First-principles data

## amorphous In-Ga-Zn oxide (In:Ga:Zn = 1:3:6), Zn atom (bonded to 4 O; 3.70 Å from the defect) at interstitial H (charge -1; as H on metal; nearest metals Zn at 1.6 Å, Zn at 1.7 Å, Zn at 2.8 Å, Zn at 2.8 Å and Ga at 2.9 Å)
r2SCAN results
remark: not checked against measurements; a learned potential made the glass; usually not the lowest form at this charge; includes a lasting rearrangement of the glass; without the cell's charged background, about 0.2 eV higher per unit of positive charge; with the core hole its sign may differ
initial-state Zn 1s binding energy relative to the average for zinc in the defect-free film: -0.02 eV
initial-state zinc 1s core-electron binding energy minus that of the same atom without the defect: -0.10 eV